DFT results

When a H interstitial defect adjacent to substitutional Sn in Si (charge 0, spin 1/2, about C3v symmetry, nucleus: Si with 1 H at 1.56 Å, 3 Si at 2.34 to 2.35 Å and 1 Sn at 2.83 Å, 2.83 Å from the atom with the most spin) is calculated with hybrid DFT (HSE06) (remark: this charge is never the stable one; sensitive to the k-mesh; the isotropic part lacks core polarization), the principal ²⁹Si hyperfine value (smallest in size) is 2.92 MHz, the principal ²⁹Si hyperfine value (middle in size) is 2.92 MHz and the principal ²⁹Si hyperfine value (largest in size) is 7.22 MHz.